Calculated properties

DFT (PBE) predicts that the (001) surface of anatase HfO2 (space group I41/amd) (10.6 Å film) has an ionization energy of 5.9 eV.

DFT (PBE) gives the (110) surface of zinc-blende GaSb (space group F-43m) (4.4 Å film) a theoretical band gap of 0.9 eV. Measurements on bulk GaSb (sphalerite, F-43m) find a band gap of 0.72 eV (at Γ).

DFT (PBE) predicts that 2-manganese tetraphosphide has a theoretical band gap of 0.4 eV. In the lab, MnP4 (monoclinic 8-layer (8L), C2/c) shows a band gap of 0.28 eV (single crystal, thermal gap, twice the resistivity activation energy, resistivity vs temperature).

HSE06@PBE gives a (0001) slab of Cd2SrP2 (space group P-3m1) (7.3 Å film) an electron affinity χ of 3.2 eV.

DFT (LDA) predicts that AlTaB4 (space group Pmmm) has a D(E) averaged from about 0.4 eV below to about 0.4 eV above EF of 0.201 states/eV per atom.

DFT (PBEsol) gives a (11-20) slab of AlTlSSe (space group R3m) (7.3 Å film) a surface formation energy of 0.2 J m⁻².

DFT (r2SCAN) gives a neutral lattice vacancy (V_Pd) in palladium (27-atom cell) an average outward breathing displacement of the defect's nearest neighbours of -0.045 angstrom and a maximum atomic displacement in the host lattice of 0.045 angstrom.

DFT (r2SCAN) gives Ni4CuAl5 (space group C2/m) (remark: doubtful: it includes the strain energy of another functional's geometry) a mixing enthalpy with respect to C2/m AlCu and C2/m AlNi of -28.43 meV per atom.

DFT (PBE) predicts that the (11-20) surface of MgZn3S2Se2 (space group P3m1) (10.0 Å film) has a surface formation energy of 0.3 J m⁻².

PET-OMat-S (machine-learned potential) predicts that neutral antisite Ga on the In sublattice (Ga_In) in GaInN2 (space group P3m1) (36-atom cell, from the pure elements) has a formation enthalpy of -1.2 eV.

MACE-MPA-0 (machine-learned potential) predicts that a neutral Pt vacancy (V_Pt) in NiAs-type PtSb (space group P63/mmc) (32-atom cell, Sb-rich) has a formation enthalpy of -0.2 eV.

PBE+rVV10L predicts that a (001) slab of RhLi4H4 (space group I4/m) (8.1 Å film) has a D(E) averaged from about 0.2 eV below to about 0.2 eV above EF of 0.178 states/eV per atom.